DFT results

compound; symmetry; functional; calculated smallest direct gap [eV]
monoclinic ordered Sn₀.₆₂₅Ge₀.₃₇₅O; Cm; HSE06@PBE; 2.458